Crystal; Case; Method; Remark; (0/-1) thermodynamic transition level below the conduction band edge [eV]; (-1/-2) thermodynamic transition level below the conduction band edge [eV]; (0/-1) thermodynamic transition level above the valence band edge [eV]; (-1/-2) thermodynamic transition level above the valence band edge [eV]
O_i in a-InGaZnO₄ (quench rate 3 K/ps); at a site where it rests at charge 0 as a peroxide ion, with O bonded to Ga at 1.93 Å, Ga at 1.94 Å, and O bonded to In at 2.25 Å, Zn at 2.38 Å; r²SCAN; "a learned potential made the glass; not checked against measurements, and a related check on crystals missed; a single hole may be bound too weakly; one site in one model"; 0.57; 0.65; 0.86; 0.78